Computed values

## rhombohedral TiVC₂ (R3̄m, #166)
DFT-PBEsol results
lattice parameter along the a axis: 2.974 Å
c-axis length: 14.61 Å
ρ_calc: 5.468 g/cm³
nearest-neighbor distance averaged over all atoms: 2.093 Å